Simulation summary

dissociation of adsorbed H₂O into adsorbed OH and H on Ru(10-15) with 1.8 preadsorbed Cp ligands per nm², slab cell with a surface area of 1.69 nm² / optB88-vdW//rev-vdW-DF2 (remark: the same calculation in rev-vdW-DF2 missed its lab check on clean surfaces' barriers; any barrier to entering the layer is left out) / saddle-point energy with respect to the gaseous reactant -0.03 eV
reaction Ti(CH3)2Cp2* → Ti(CH2)(CH3)Cp2* + H* on Si-terminated C54-TiSi2(111) precovered with 17.6 Ti per nm², slab cell with a surface area of 1.82 nm² / r²SCAN+rVV10//rev-vdW-DF2 (remark: the same calculation in rev-vdW-DF2 missed its lab check on clean surfaces' barriers; the program warned about an electronic state) / saddle-point energy with respect to the gaseous reactant -2.77 eV
CH₃CH₂OH* → CH₃CH₂O* + H* on Ir(111) with 1.9 hfac ligands per nm² preadsorbed, 1.61 nm² cell, hfac: hexafluoroacetylacetonate / rev-vdW-DF2 (remark: this method missed its lab check on clean surfaces' barriers; any barrier to entering the layer is left out) / saddle-point energy with respect to the gaseous reactant -0.06 eV
bond-breaking step HCOOH* → HCOO* + H* on iodine-precovered molybdenum (110), 5.3 I nm⁻², slab cell with a surface area of 1.12 nm² / RPBE//rev-vdW-DF2 (remark: the layer rearranges into a higher form than its reference, and a lower one may exist; any barrier to entering the layer is left out; the top lies below the separated reactants or products) / saddle-point energy with respect to the gaseous reactant 0.45 eV
loss of H from Rh(acac)(CO)₂* to give Rh(CH₃C(O)CHC(CH₂)O)(CO)₂* and H* on Rh(211) precovered by B at 11.2 per nm², 1.78 nm² cell, acac: acetylacetonate / rev-vdW-DF2 (remark: this method missed its lab check on clean surfaces' barriers) / saddle-point energy with respect to the gaseous reactant -2.86 eV
surface reaction SiH₃Cl* → SiH₂Cl* + H* on silicon-terminated tetragonal MoSi₂(112) precovered with 1.8 C₆H₆/nm², slab cell with a surface area of 1.65 nm² / RPBE//rev-vdW-DF2 (remark: DFT didn't follow the whole path) / saddle-point energy with respect to the gaseous reactant 0.69 eV